{"compound": "InScTe3", "space_group": "C2/m", "method": "r2SCAN, on the structure from HSEsol, of the electrons alone, at long wavelengths", "refractive index from the r2SCAN meta-GGA": 3.302, "birefringence Δn (r2SCAN)": 0.211}
{"compound": "Ga4Sb2SnTe", "space_group": "I-4", "method": "r2SCAN, on the structure from HSEsol, of the electrons alone, at long wavelengths", "refractive index from the r2SCAN meta-GGA": 3.927, "birefringence Δn (r2SCAN)": 0.035}
{"compound": "SbScTe3", "space_group": "Pnma", "method": "r2SCAN, on the structure from r2SCAN+rVV10, of the electrons alone, at long wavelengths", "refractive index from the r2SCAN meta-GGA": 3.582, "birefringence Δn (r2SCAN)": 0.351}
{"compound": "Ba2CuScO4", "space_group": "P4/mmm", "method": "r2SCAN, on the structure from r2SCAN, of the electrons alone, at long wavelengths", "refractive index from the r2SCAN meta-GGA": 2.110, "birefringence Δn (r2SCAN)": 0.007}
{"compound": "AgBa2O4Sc", "space_group": "P4/mmm", "method": "r2SCAN, on the structure from r2SCAN, of the electrons alone, at long wavelengths", "refractive index from the r2SCAN meta-GGA": 2.116, "birefringence Δn (r2SCAN)": 0.074}
{"compound": "ordered Mg0.5Cd0.5SnP2", "space_group": "I-4", "method": "r2SCAN, on the structure from HSEsol, of the electrons alone, at long wavelengths", "refractive index from the r2SCAN meta-GGA": 3.007, "birefringence Δn (r2SCAN)": 0.051}
{"compound": "zinc-blende cadmium(II) telluride", "space_group": "F-43m", "method": "r2SCAN, on the structure from r2SCANh, of the electrons alone, at long wavelengths", "refractive index from the r2SCAN meta-GGA": 2.743, "birefringence Δn (r2SCAN)": 0.000, "measured": "refractive index = 2.6 (approximate)"}
{"compound": "strontium zincate", "space_group": "Pnma", "method": "r2SCAN, on the structure from HSE06, of the electrons alone, at long wavelengths", "refractive index from the r2SCAN meta-GGA": 1.971, "birefringence Δn (r2SCAN)": 0.044}
{"compound": "B3Bi2Na3O9", "space_group": "P21/c", "method": "r2SCAN, on the structure from r2SCANh, of the electrons alone, at long wavelengths", "refractive index from the r2SCAN meta-GGA": 1.840, "birefringence Δn (r2SCAN)": 0.195}
{"compound": "ordered Hg0.2Cd0.8Te", "space_group": "I-4", "method": "r2SCAN, on the structure from r2SCANh, of the electrons alone, at long wavelengths", "refractive index from the r2SCAN meta-GGA": 2.908, "birefringence Δn (r2SCAN)": 0.001}
{"compound": "ordered GeTe0.5S0.5", "space_group": "P21/m", "method": "r2SCAN, on the structure from r2SCAN+rVV10, of the electrons alone, at long wavelengths", "refractive index from the r2SCAN meta-GGA": 3.874, "birefringence Δn (r2SCAN)": 0.465}
{"compound": "O8Te3Zn2", "space_group": "C2/c", "method": "r2SCAN, on the structure from r2SCAN, of the electrons alone, at long wavelengths", "refractive index from the r2SCAN meta-GGA": 2.015, "birefringence Δn (r2SCAN)": 0.251}
{"compound": "thallium tantalum selenide", "space_group": "I-43m", "method": "r2SCAN, on the structure from HSEsol, of the electrons alone, at long wavelengths", "refractive index from the r2SCAN meta-GGA": 2.703, "birefringence Δn (r2SCAN)": 0.000}
{"compound": "Cd2CuGaTe4", "space_group": "I-42m", "method": "r2SCAN, on the structure from HSEsol, of the electrons alone, at long wavelengths", "refractive index from the r2SCAN meta-GGA": 3.042, "birefringence Δn (r2SCAN)": 0.035}
{"compound": "AgAlCdTe3", "space_group": "Cm", "method": "r2SCAN, on the structure from HSEsol, of the electrons alone, at long wavelengths", "refractive index from the r2SCAN meta-GGA": 2.773, "birefringence Δn (r2SCAN)": 0.037}
{"compound": "In5As3S3", "space_group": "Pmm2", "method": "r2SCAN, on the structure from HSEsol, of the electrons alone, at long wavelengths", "refractive index from the r2SCAN meta-GGA": 2.815, "birefringence Δn (r2SCAN)": 0.191}
{"compound": "ordered GeSe0.5S0.5", "space_group": "P21/m", "method": "r2SCAN, on the structure from r2SCAN+rVV10, of the electrons alone, at long wavelengths", "refractive index from the r2SCAN meta-GGA": 3.436, "birefringence Δn (r2SCAN)": 0.154}
{"compound": "indium(II) selenide", "space_group": "R3m", "method": "r2SCAN, on the structure from HSE06+D3, of the electrons alone, at long wavelengths", "refractive index from the r2SCAN meta-GGA": 2.759, "birefringence Δn (r2SCAN)": 0.034}
{"compound": "Bi4O18Sr2Ti5", "space_group": "P1", "method": "r2SCAN, on the structure from HSE06, of the electrons alone, at long wavelengths", "refractive index from the r2SCAN meta-GGA": 2.383, "birefringence Δn (r2SCAN)": 0.088}
{"compound": "SiTe4Zn2", "space_group": "I-4", "method": "r2SCAN, on the structure from HSEsol, of the electrons alone, at long wavelengths", "refractive index from the r2SCAN meta-GGA": 2.982, "birefringence Δn (r2SCAN)": 0.015}